Simulation summary

Task: estimate the RPA@r2SCAN result for MoCu (space group Pmma).
Answer: formation energy 0.26 eV/atom

Task: estimate the RPA@r2SCAN result for tetragonal NbNiSi (space group P4/nmm, No. 129).
Answer: formation energy -0.64 eV/atom

Q: What does DFT-HSE06 give for Sc3Au2Ga (space group P4/mmm) (remark: doubtful: it includes the strain energy of another functional's geometry)?
A: The formation energy is -0.79 eV/atom.

Q: What does SevenNet-0 (machine-learned potential) give for rhombohedral ordered Sn0.25Ge0.75O (space group R-3m, No. 166) (remark: doubtful: it relaxed to a cell whose proportions differ from the given one's by over 8%)?
A: The formation energy is -1.02 eV/atom.

Task: estimate the DFT-HSE06 result for tetragonal FeSbO4 (space group I41md, No. 109) (remark: doubtful: it includes the strain energy of another functional's geometry).
Answer: formation energy -1.46 eV/atom

Task: estimate the DFT-PBEsol result for MgCu2PbSe4 (space group I-4).
Answer: formation energy -0.42 eV/atom

Task: estimate the DFT-HSE06 result for rhombohedral CdGa2AsPO7 (space group R3, No. 146).
Answer: formation energy -1.63 eV/atom

Task: estimate the DFT-HSE06 result for Ba3CrN3 (space group Cmcm) (remark: doubtful: it includes the strain energy of another functional's geometry).
Answer: formation energy -0.57 eV/atom

Task: estimate the AM05 result for tetragonal BaCu6As2 (space group P4/mmm, No. 123) (remark: doubtful: it includes the strain energy of another functional's geometry).
Answer: formation energy -0.27 eV/atom

Task: estimate the DFT-HSE06 result for tetragonal BaRhIrSi2 (space group I-4m2, No. 119) (remark: doubtful: it includes the strain energy of another functional's geometry).
Answer: formation energy -0.99 eV/atom

Q: What does MACE-MPA-0 (machine-learned potential) give for tetragonal Mn2CuNiSe4 (space group P-42m, No. 111)?
A: The formation energy is -0.34 eV/atom.

Task: estimate the DFT-HSE06 result for hexagonal NaNi2Ga (space group P63/mmc, No. 194).
Answer: formation energy -0.03 eV/atom

Task: estimate the DFT-HSE06 result for monoclinic Zr4PSe5 (space group C2/m, No. 12).
Answer: formation energy -1.56 eV/atom

Task: estimate the DFT-r2SCAN result for rhombohedral Ir4P4Se3S (space group R3, No. 146).
Answer: formation energy -0.76 eV/atom

Q: What does DFT (LDA) give for triclinic Cu3AgSn2S4Se2 (space group P1, No. 1) (remark: doubtful: it includes the strain energy of another functional's geometry)?
A: The formation energy is -0.29 eV/atom.

Task: estimate the DFT-HSE06 result for tetragonal BaAlTe2F (space group P4/mmm, No. 123) (remark: doubtful: it includes the strain energy of another functional's geometry).
Answer: formation energy -1.66 eV/atom

Task: estimate the mBEEF result for cubic PtCuGaIn (space group F-43m, No. 216).
Answer: formation energy -0.26 eV/atom

Task: estimate the SCAN+rVV10 result for HfTiAg3 (space group P4mm) (remark: doubtful: it includes the strain energy of another functional's geometry).
Answer: formation energy -0.06 eV/atom

Q: What does DFT-PBEsol give for hexagonal NbFe6Ge4Si2 (space group P6/mmm, No. 191) (remark: doubtful)?
A: The formation energy is -0.38 eV/atom.

Task: estimate the PET-MAD-S 1.6 (machine-learned potential) result for monoclinic WAs2 (space group C2/m, No. 12).
Answer: formation energy -0.08 eV/atom

Q: What does WC give for cubic RuPd3 (space group Pm-3m, No. 221)?
A: The formation energy is 0.20 eV/atom.

Task: estimate the DFT-PBEsol result for cubic perovskite KUO3.
Answer: formation energy -2.88 eV/atom
Experimentally, it has a formation enthalpy of -1522.9 kJ/mol (powder, 298.15 K, solution calorimetry).

Q: What does DFT-r2SCAN give for tetragonal Sc5PdGe4 (space group P4/mmm, No. 123)?
A: The formation energy is -0.71 eV/atom.

Q: What does WC give for hexagonal CsScS2 (space group P63/mmc, No. 194) (remark: doubtful: it includes the strain energy of another functional's geometry)?
A: The formation energy is -1.98 eV/atom.